Task: estimate the LDA result for bismuth on the silicon site in Ta4SiSe8 in F-43m, cubic (1 in 4).
Answer: DOS within ~0.4 eV of E_F 0.539 states/eV per atom

Q: What does r²SCAN give for germanium on the phosphorus site in biphosphammite (H6PNO4) (1 in 4) (remark: doubtful: the cell's symmetry or starting geometry may have kept it from a lower structure)?
A: The ΔE_sub is 4.87 eV.

Task: estimate the r²SCAN result for LaSc2NO2 in P-3m1.
Answer: DOS within ~0.2 eV of E_F 0.184 states/eV per atom

Task: estimate the PBEsol result for wurtzite SiGe.
Answer: volume 21.4 Å³/atom

Q: What does HSE06 give for chromium on the vanadium site in A15 V3Si (4.17% Cr) (remark: doubtful: the cells may differ in a second way, such as a distortion that only some of them made, so their differences needn't come from the stated change)?
A: The DOS within ~0.4 eV of E_F is 0.821 states/eV per atom.

Q: What does r²SCAN give for Au substituting for Zn (site 2 of 5) in Ca2Zn7Ga in P-4m2 (14.3% Au) (remark: doubtful: the k-mesh, or the interpolation on it, may be too coarse)?
A: The lattice parameter along the a axis is 4.191 angstrom and the unit-cell parameter c is 10.74 angstrom.

Q: What does HSE06 give for Sc3Rh4Zn in R-3m (remark: doubtful: it includes the strain energy of another functional's geometry)?
A: The ΔH_f is -1.15 eV atom⁻¹.

Q: What does HISS give for the (0 1 0) Ti4CoAl3 surface in Cm, monoclinic (7.5 Å film)?
A: The DOS within ~0.2 eV of E_F is 0.563 states/eV per atom.